Crystal  Space group  System  Theory  Remark  Result
MoSi2  I4/mmm  Cr_Si  PBEsol + defect scattering theory  not checked against measurements; only the initial slope, as a whole at.% may add far less  residual resistivity in the dilute limit (averaged over directions) 205 μΩ cm per at.%
TiSi2  Cmcm  Si vacancy, the 4c Si site whose nearest neighbor is Si at 2.38 Å  LAK + defect scattering theory  not checked against measurements  residual resistivity in the dilute limit (averaged over directions) 42.8 μΩ cm per at.%
W  Im-3m  Mo_W  PBEsol + defect scattering theory  spin-orbit coupling would change it  residual resistivity in the dilute limit 0.064 μΩ cm per at.%
Ir  Fm-3m  off-center H on Ir's site  LAK + defect scattering theory  -  residual resistivity in the dilute limit 4.45 μΩ cm per at.%
Al3Hf  I4/mmm  N_i, D0₂₂ phase  r2SCAN + defect scattering theory  not checked against measurements  residual resistivity in the dilute limit (averaged over directions) 10.1 μΩ cm per at.%; residual resistivity in the dilute limit (along a) 8.97 μΩ cm per at.%; residual resistivity in the dilute limit (along c) 12.3 μΩ cm per at.%
Pd2Al3  P-3m1  Va_Pd  RPBE + defect scattering theory  not checked against measurements  residual resistivity in the dilute limit (averaged over directions) 7.18 μΩ cm per at.%
Ta  Im-3m  Ni_Ta  PBEsol + defect scattering theory  -  residual resistivity in the dilute limit 3.37 μΩ cm per at.%
Al3Sc  Pm-3m  Sb_Sc  PBEsol + defect scattering theory  not checked against measurements  residual resistivity in the dilute limit 10.8 μΩ cm per at.%
Ni3Si  Pm-3m  Ni_Si  PBEsol + defect scattering theory  not checked against measurements; it's magnetic in only some functionals  residual resistivity in the dilute limit 69.8 μΩ cm per at.%
AuAl  P21/m  Au_Al, the 2e Al site whose nearest neighbor is Au at 2.61 Å, cell with β = 92°  PBEsol + defect scattering theory  not checked against measurements  residual resistivity in the dilute limit (averaged over directions) 7.90 μΩ cm per at.%
Al3Ti  I4/mmm  O_i, D0₂₂ phase  RPBE + defect scattering theory  not checked against measurements  residual resistivity in the dilute limit (averaged over directions) 21.2 μΩ cm per at.%
RuAl  Pm-3m  Co_Al  RPBE + defect scattering theory  not checked against measurements; it's magnetic in only some functionals  residual resistivity in the dilute limit 6.94 μΩ cm per at.%